When the (110) surface plane of tetragonal CrRh [P4/mmm] (7.4 Å thick film) is calculated with MACE-MPA-0 (machine-learned potential), the surface energy σ is 2.24 J m-2.
When a thin film exposing the (100) face of Sr2Ni3 (~8 Å thick, outermost Sr replaced by Eu) is calculated with HISS, the net spin moment is 1.89 μ_B/atom.
We ran MGGAC on the (10-10) surface plane of hexagonal BaCu2Si [P63/mmc] (7.2 Å thick film) (remark: doubtful) and found that its density of states N(E) averaged over approximately EF ± 0.2 eV is 0.272 states/eV per atom.
When the (10-10) surface plane of rhombohedral Pb4S2SeTe [R-3m] (3.7 Å thick film) is calculated with hybrid DFT (HSE06), the surface energy σ is 0.38 J m-2.
We ran CAM-B3LYP on Ca3UO6 [R-3] and found that its calculated largest Eg near the Fermi energy is 7.561 eV and its calculated HOMO-LUMO gap is 7.561 eV.
When the (100) surface plane of TlSe-type KInS2 [I4/mcm] (15.4 Å thick film) is calculated with PBEsol+D3 (remark: doubtful: it includes the strain energy of another functional's geometry), the surface energy σ is 0.48 J m-2.
We ran DFT (r2SCAN) on Ge(Bi) in trigonal Na3Bi [P-3c1] (1/6 substitution) and found that its lattice parameter a is 9.340 Å, its c-axis length is 9.619 Å, its ⟨dNN⟩ (dopant site, 11-fold coordination) is 3.307 Å and its volumetric strain based on volume per atom is -1.690 %.
We ran DFT (r2SCAN) on V(P)⁰ in monoclinic Zr4GeP2 [P21/m] (28 atoms/cell) and found that its average outward relaxation of the first-neighbor shell around the defect is -0.042 Å and its largest atomic shift in the host crystal is 0.249 Å.